the study of adsorption in HSE06 (starting from r2SCAN's structures) predicts that the (001) surface of Sm2Ti2O7 (P21) has an adsorption energy E_ads of OH calculated with the HSE06 hybrid functional of 1.98 eV. DFT-r2SCAN gives a neutral Si vacancy defect in CsBeSiH₅ (C2/m, No. 12) a change in total cell magnetization due to one vacancy of 0.00 Bohr magnetons. DFT-r2SCAN gives H in an interstitial position in intermetallic TiFeCo₂ (P4/mmm, No. 123) a binding energy (BE) of one additional H atom of -0.29 eV, a lattice volume expansion due to a single hydrogen interstitial of 3.7 Å^3, a difference in total cell magnetic moment (with minus without one interstitial H atom) of 0.87 Bohr magnetons and a drop in the cell's total magnetization with one H atom added of -0.87 Bohr magnetons. DFT-HSE06 gives ScSnS₂Br (Pnma, No. 62) a calculated Eg of 1.8 eV.